Calculated properties

Zr2NiAs4 (P-4m2)
functional: DFT-PBEsol
volume: 17.5 Å³ per atom

SrCd$_2$O$_3$ (strontium cadmium oxide) (Immm)
functional: DFT-PBEsol
lowest optical phonon at the zone centre (negative if imaginary): -130.5 cm⁻¹

Li$_2$TlAlSe$_2$S$_2$ (C2)
functional: DFT-PBEsol
volume: 22.8 Å³ per atom

Pb$_6$SiO$_8$ (F-43m)
functional: WC
hole mass (harmonic mean over directions): 2.013 m_e